| Compound | System | Functional | Result |
|---|---|---|---|
| gaseous SiEtF2⁻ | singlet, anion of: ethyldifluorosilicon | ωB97X-D3(BJ) | ZPE 1.894 eV |
| gaseous SnCl2I2⁻ | doublet, anion of: dichlorodiiodotin | ωB97X-D3(BJ) | ZPE 0.079 eV; lowest harmonic vibrational wavenumber 30 cm-1; maximum harmonic vibrational wavenumber 326 cm-1 |
| gaseous Hf(OiPr)⁺ | singlet, cation of: isopropoxohafnium | ωB97X-D3(BJ) | ZPE 2.687 eV |
| gaseous c-C4F6 | name: hexafluorocyclobutene | ωB97X-D3(BJ) | ZPE 1.119 eV |